DFT results

We ran r2SCAN+D3(BJ) on Nb2CSe2 (space group R-3m) (started as C2/m) and found that its density of states within about 0.2 eV of the Fermi level is 0.215 states/eV per atom and its energy relative to the P-3m1 structure is 2.78 meV/atom.

When NiIrZr2Ge4 (space group No. 6) is calculated with MS2 (remark: doubtful: it includes the strain energy of another functional's geometry), the formation energy is -0.51 eV/atom.

When TiFe4Ir (space group F-43m) is calculated with PBEsol, the longitudinal speed of sound in a polycrystal is 5.847 km/s, the transverse speed of sound in a polycrystal is 3.224 km/s and the elastic Debye temperature is 469.0 K.

When Sc3RhCu2Al3 (space group P-62m) is calculated with TPSS (remark: doubtful: it includes the strain energy of another functional's geometry), the formation energy is -0.56 eV/atom.

We ran r2SCAN on Hf2Sr3Se7 (space group No. 139) and found that its hole mass (harmonic mean over directions) is 0.604 m_e.

We ran r2SCAN on Ga2BiSbO8 (space group Immm) (on the lattice of In2BiSbO8) and found that its bulk modulus is 81 GPa.

We ran r2SCAN on MgGeP2 (space group No. 38) and found that its volume is 22.4 Å³/atom.

When InLuC3N6 (space group No. 146) is calculated with PBEsol, the median energy of the optical transitions is 6.359 eV and the hole mass (harmonic mean over directions) is 1.481 m_e.